Computed values

When unstrained ZnO (wurtzite, P63mc) is measured, the band gap is 3.37 eV (bulk).
Task: estimate the GLLB-SC result for wurtzite ZnO [P63mc] (+0.75% biaxial strain in the (0001) plane).
Answer: calculated band gap 2.25 eV